Simulation summary

Crystal & System & Theory & Remark & Result \\
\hline
gaseous MgClBr & name: bromochloromagnesium & binary-encounter-Bethe (BEB) theory on Hartree-Fock orbitals with an ωB97M-V threshold & not checked against measurements & total electron ionization (EI) cross-section maximum 9.90 Å²; incident electron energy at maximum ionization cross section 60 eV \\
the gas-phase dissociative electron attachment e⁻ + ClF2 → ClF + F⁻ & - & B2GP-PLYP-D3(BJ)//ωB97X-D3(BJ) & not checked against measurements & thermochemical threshold E$_{th}$(0 K) -2.66 eV \\
orthorhombic HfO$_{2}$(100) film on an amorphous Al$_{2}$O$_{3}$ substrate & Hf atom (bonded to 7 O at 2.04 to 2.26 Å; 6.4 Å into the orthorhombic HfO2 from the interface) in a stack & PBEsol ΔSCF on HSE06 geometries & atoms' shifts narrowly missed their lab check; one small model of the interface; the frozen core made Hf's shifts 21% too large in test molecules & Hf 4f CLS (ref. mean BE inside o-HfO$_{2}$) -0.09 eV; initial-state part of the Hf 4f shift (relative to the mean line inside the orthorhombic HfO2) -0.09 eV; final-state (screening) part of the Hf 4f shift (relative to the mean line inside the orthorhombic HfO2) 0.00 eV \\
freestanding (100) film of orthorhombic TiO$_{2}$ (brookite, space group Pbca) with a thickness of 6 cation layers & indexed on a 9.2 × 5.4 × 5.1 Å cell, in-plane lattice relaxed, with areas as cut, bare & r2SCAN+rVV10 & the same calculation in HSE06 missed its lab check; the k-mesh can miss a band edge & average bulk-referenced IP of the two surfaces 8.09 eV \\